{"compound": "4H-silicon carbide", "system": "vanadium substitutional on Si next to a Si vacancy, 4H polytype, charge -1, spin 1, on the hexagonal site of Si and the quasi-cubic site of Si, about Cs symmetry, nucleus: Si with 4 C at 1.83 to 1.90 Å, 3.7 Å from the atom with the most spin, mean of 2 alike", "method": "PBEsol on HSE06 geometries", "remark": "the isotropic part lacks core polarization", "Si-29 contact hyperfine constant [MHz]": 9.24, "axial component b of the ²⁹Si hyperfine tensor (A∥ = a + 2b) [MHz]": 0.05}
{"compound": "silicon (Si)", "system": "Te_Si–Zn_Si center, charge +1, spin 1/2, about Cs symmetry, nucleus: Si with 3 Si at 2.32 to 2.36 Å and 1 Zn at 2.39 Å, with the most spin, mean of 2 alike", "method": "HSE06 hybrid DFT", "remark": "probably depends on the cell's size; the isotropic part lacks core polarization", "Si-29 contact hyperfine constant [MHz]": -43.6, "axial component b of the ²⁹Si hyperfine tensor (A∥ = a + 2b) [MHz]": -20.4}